Formula, System, Method, Remark, Result
α-cristobalite SiO2(101) with 4.9 single silanols per nm², "reaction O-AlMeCl* + H2O → O-AlCl(OH)* + CH4 (co-reactant's ligand exchange; following O-H* + AlMe2Cl → O-AlMeCl* + CH4; the grafted Al is bonded to one O and one OH of the surface), 1.63 nm² cell", ωB97M-V//r2SCAN+rVV10, not checked against measurements, "binding energy before reaction (negative if bound) -1.04 eV; reaction energy from separated reactants to separated products -1.42 eV; energy of the separated products relative to the separated reactants, at the best site found -1.60 eV; E(adsorbed products) − E(separated reactants), before desorption -1.58 eV; desorption energy of the gaseous product 0.16 eV"
"H-precovered Si(001)-(2×1), reaction site excepted, with one Ge atom as the nearest non-bonded top-layer neighbour of like type", "reaction Si2H6(g) → SiH3* + SiH3* (dissociative adsorption) at the two atoms of one dimer (bare Si and bare Si), 2.36 nm² cell", HSE06-D3(BJ)//r2SCAN+rVV10 with a CCSD(T) cluster correction, not checked against measurements, "binding energy before reaction (negative if bound) -0.42 eV; energy of reaction, from isolated reactants to product -2.76 eV"